Simulation summary

We ran PBEsol on HSE06 geometries on an O vacancy (charge +2; 2.0 Å into the amorphous SiO2 from the interface; nearest its centre are O at 1.4 Å, Si at 1.8 Å and Si at 2.3 Å) in a stack of SiO₂ on a 4H-SiC(11-20) substrate (remark: atoms' shifts narrowly missed their lab check; one small model of the interface; atoms move off their sites) and found that its initial-state Si 2p binding-energy shift caused by the defect (one atom 3.7 Å from the defect's centre) is 0.87 eV, its initial-state C 1s binding-energy shift caused by the defect (one atom 3.8 Å from the defect's centre) is 1.09 eV, its initial-state O 1s binding-energy shift caused by the defect (one atom 3.9 Å from the defect's centre) is 1.63 eV and its initial-state O 1s binding-energy shift caused by the defect (one atom 4.1 Å from the defect's centre) is 0.59 eV.